Simulation summary

tetragonal NbTiCN (P4mm, tetragonal), neutral Ti vacancy defect (Vac(Ti)) (next to 5 C and 1 N), 32-atom cell / OFR2 / near-Fermi-level density of states (DOS, window half-width ≈ 0.4 eV): 0.353 states/eV per atom
monoclinic AuNiY (P2_1/c, monoclinic), Au-site In (In(Au)), 1 in 8 / GGA-PBEsol / near-Fermi-level density of states (DOS, window half-width ≈ 0.4 eV): 0.672 states/eV per atom
tetragonal Ti3Te2 (I4/mmm, tetragonal), neutral Te vacancy defect (Vac(Te)), 45-atom cell / DFT-LDA / near-Fermi-level density of states (DOS, window half-width ≈ 0.4 eV): 0.943 states/eV per atom
CuAuO2 (P63/mmc), S substituting for O, 1 in 16 / HSE / near-Fermi-level density of states (DOS, window half-width ≈ 0.4 eV): 0.177 states/eV per atom / largest local magnetic moment (spin contribution): 1.004 μ_B